Calculated properties

## Na3ClF2 in P-3m1, No. 164
B1WC results
volume: 15.3 Å³/atom